Crystal	Space group	Method	Result
orthorhombic YFeGe3	Cmcm	r2SCAN meta-GGA	mean Bader charge (Y) 1.70 e; mean Bader charge (Fe) 0.19 e; mean Bader charge (Ge) -0.63 e
MgAu5	C2/m	r2SCAN meta-GGA	mean Bader charge (Mg) 1.65 e; mean Bader charge (Au) -0.33 e